At the r²SCAN level, Mn_Ge^× in a sheet of Mn2GeI6 (supercell of 36 atoms) (remark: not the ground state) shows an electron affinity of 3.64 eV.
According to GGA-PBEsol, a (110)-oriented NaTl2AlF6 surface [Fm-3m] (11.7 Å thin film) has an electron affinity of 2.76 eV.
At the GGA-PBEsol level, the (010) surface of Cd4SSe3 [C2/m] (3.9 Å film) shows an electron affinity of 4.30 eV.
At the r2SCAN+D3(BJ)-ATM level, the (010) surface of Sc2BiSbO8 [Cmmm] (10.4 Å film) shows an electron affinity of 6.54 eV.
According to r2SCAN+rVV10, a freestanding sheet of silicon monotelluride (SiTe) [C2] (2L) has an electron affinity of 3.65 eV.
At the HSE level, a (11-20)-oriented RbLiRhF6 surface [P312] (10.5 Å thin film) shows an electron affinity of 6.73 eV.
According to HISS, a freestanding sheet of germanous oxide (GeO) [Pmn21] (1 monolayer) has an electron affinity of 2.56 eV.
At the HSEsol level, a (11-20)-oriented LiBaP surface [P63/mmc] (11.2 Å thin film) shows an electron affinity of 2.09 eV.
At the HSE level, the (010) surface of TlF [Pmmn] (4.4 Å film) shows an electron affinity of 2.01 eV.
At the MS0 level, a (10-10)-oriented LiCrSe2 surface [P-3m1] (9.5 Å thin film) shows an electron affinity of 4.84 eV.
At the r2SCAN+SOC level, a (101)-oriented BaAlGeF surface [P4/nmm] (3.9 Å thin film) shows an electron affinity of 2.36 eV.
At the rev-vdW-DF2 level, a (101)-oriented RbSrCl2Br surface [P4/mbm] (9.4 Å thin film) shows an electron affinity of 2.76 eV.
According to HISS, the (100) surface of MgBiS2Br [C2/m] (6.3 Å film) has an electron affinity of 3.79 eV.
At the GGA-PBEsol level, the (100) surface of RbNa2Bi [Pmmn] (10.9 Å film) shows an electron affinity of 3.00 eV.
According to r²SCAN, a (110)-oriented Pb3Sn2SeTe4 surface [I4/mmm] (9.5 Å thin film) has an electron affinity of 3.73 eV.
According to GGA-PBEsol, a (100)-oriented Hg2Zn3S4Se surface [I-4m2] (3.9 Å thin film) has an electron affinity of 3.90 eV.
According to GGA-PBEsol, the (010) surface of CdSiN2 [Pna21] (13.3 Å film) has an electron affinity of 4.21 eV.
At the r²SCAN level, a (010)-oriented Ag2SnSe3 surface [Cmc21] (3.7 Å thin film) shows an electron affinity of 4.20 eV.
According to HSE, the (010) surface of Mn2GeO4 [Pbam] (9.3 Å film) (remark: not the ground state) has an electron affinity of 3.21 eV.
According to HSE, a (100)-oriented CuIrS2 surface [C2/m] (17.5 Å thin film) has an electron affinity of 2.94 eV.
According to N12-SX, the (010) surface plane of elemental silicon (Si) [P21/m] (9.6 Å layer with hydrogen surface passivation) has an electron affinity of 2.88 eV.
According to WC, a (100)-oriented PbSn2Te3 surface [Immm] (9.0 Å thin film) has an electron affinity of 3.77 eV.
At the N12 level, a (100)-oriented Ba4SbTe2Cl surface [I4/mmm] (6.9 Å thin film) shows an electron affinity of 2.01 eV.
At the GGA-PBEsol level, a (010)-oriented MgZn4Se4Te surface [Cm] (8.2 Å thin film) shows an electron affinity of 3.66 eV.
According to LDA, a freestanding sheet of Ca2CdI6 [C2/m] (1 monolayer) has an electron affinity of 4.12 eV.
At the GGA-PBEsol level, a (001)-oriented MoInO4 surface [P21/c] (3.6 Å thin film) shows an electron affinity of 4.48 eV.
At the r2SCAN+D3(BJ)-ATM level, a freestanding sheet of C3NH5Br shows an electron affinity of 2.91 eV.
At the LDA level, a (100) film of SrTiN2 (about 10 Å thick) shows an electron affinity of 2.52 eV.
According to LDA, a (010)-oriented In3Ga2As4Sb surface [Cm] (6.4 Å thin film) has an electron affinity of 4.68 eV.
At the r²SCAN level, a (100)-oriented CaMgSb2 surface [Pmmn] (8.7 Å thin film) shows an electron affinity of 3.64 eV.
At the HSE level, a (010)-oriented LuYO4 surface [Cm] (3.6 Å thin film) shows an electron affinity of 1.63 eV.
According to LDA, a freestanding sheet of indium(II) telluride (InTe) [R-3m] (3L) has an electron affinity of 4.32 eV.